First-principles data

With PBE+D3(BJ), we obtain for Al2InGa2Sb5 (C2) (remark: doubtful: it includes the strain energy of another functional's geometry) an In3Ga2Sb5–Al3Ga2Sb5 mixing energy (C2 endmembers as reference) of 0.889 meV per atom.